{"formula": "CS2", "sg": "Pbcn", "case": "at 6 GPa", "xc": "r2SCAN+D4", "volume [Å³ per atom]": 19}
{"formula": "SbAlPAs", "sg": "I41md", "xc": "PBEsol", "volume [Å³ per atom]": 20}
{"formula": "aluminum telluride Al₂Te₃", "sg": "I4₁md", "case": "+2.4% [110] uniaxial strain", "xc": "r2SCAN", "volume [Å³ per atom]": 36}
{"formula": "Ba₃SrGe₂O₆", "sg": "P3̄m1", "case": "(101̄0) plane strained biaxially by -2%", "xc": "HSE06", "volume [Å³ per atom]": 18}